LiMnScF6 (P-31c)
functional: HSE06
calculated band gap: 6.5 eV

orthorhombic ZrAu4 (Pnma)
functional: HSE06
calculated band gap: 0.0 eV

tetragonal NaPrCr2O8 (I-4m2)
functional: HSE06
remark: 4f levels left out
calculated band gap: 3.6 eV

Hf2AsN (R3m)
functional: r2SCAN
calculated band gap: 0.0 eV

monoclinic Zr5Fe2 (C2/c)
functional: r2SCAN
calculated band gap: 0.0 eV

cubic Tl2HgPtBr6 (Fm-3m)
functional: HSE06
calculated band gap: 0.0 eV

rhombohedral Ba3MnThS6 (R-3c)
functional: HSE06
calculated band gap: 2.8 eV

trigonal BaZrNb2O8 (P-3m1)
functional: r2SCAN
calculated band gap: 4.6 eV

monoclinic Cs3Fe2Br8 (C2/m)
functional: r2SCAN+U+rVV10
calculated band gap: 0.0 eV

monoclinic C13H9AgN4O3 (Cc)
functional: r2SCAN+rVV10
calculated band gap: 1.6 eV

tetragonal MgHfRhIn (P4mm)
functional: r2SCAN
calculated band gap: 0.0 eV

monoclinic FrZnBr3 (C2/m)
functional: r2SCAN+rVV10
calculated band gap: 4.2 eV

monoclinic Li4RhGeO6 (C2)
functional: HSE06
calculated band gap: 1.7 eV

orthorhombic Li3SbS4 (Pmn21)
functional: HSE06
calculated band gap: 3.4 eV

monoclinic BaCaVO(PO4)2 (P21/c)
functional: r2SCAN+U
calculated band gap: 2.3 eV

monoclinic C20H18 (C2)
functional: HSE06
calculated band gap: 3.8 eV